Simulation summary

When Pt(i) in gallium nitride (GaN) (charge +3, spin 1/2, about C1 symmetry, nucleus: Ga with 4 N at 1.82 to 2.22 Å, 1 Pt at 2.40 Å and 2 Ga at 2.63 to 2.73 Å, 2.4 Å from the atom with the most spin) is calculated with HSE06 (remark: this charge is never the stable one; the isotropic part lacks core polarization), the gallium-69 contact hyperfine constant is -72.3 MHz and the dipolar hyperfine coupling T(⁶⁹Ga) (A∥ = A_iso + 2T) is 4.10 MHz.